At the r²SCAN with semicore states level, a Ga atom (bonded to 4 O at 1.82 to 1.89 Å) in a-InGaZnO₄ obtained at a quenching rate of 3 K ps⁻¹ (quenched structure 7, no defects) (remark: such values missed their lab check; a learned potential made the glass) shows a quadrupole coupling C_Q of ⁷¹Ga of 17.2 MHz.